1. gaseous Al(N(CH3)2)2(C2H5): ωB97X-D3(BJ) μ 0.22 D
2. gaseous Zn(C11H11N2)2 (C11H11N2 has SMILES Cc1cc(C)c(-c2ccccn2)[n-]1), from the crystal with space group P1̄, Z = 4 per primitive cell: rev-vdW-DF2 μ 2.84 D, mean Zn–N bond distance 1.999 Å